DFT results

We ran r2SCAN on TiTaN₂ in Cm, monoclinic and found that its mean distance between the titanium site and the 4 closest atoms is 2.002 Å.

We ran PBEsol on SnGeTi₄O₁₂ in C2, monoclinic and found that its mean distance between the titanium site and the 4 closest atoms is 1.806 Å.

We ran PBEsol on GeTiO₄ in F-43m, cubic (with the lattice vectors of GeSiO₄) and found that its mean distance between the titanium site and the 4 closest atoms is 1.692 Å.

When Ti₂ZnMgO₆ in Cm, monoclinic is calculated with PBEsol, the mean distance between the titanium site and the 4 closest atoms is 1.825 Å.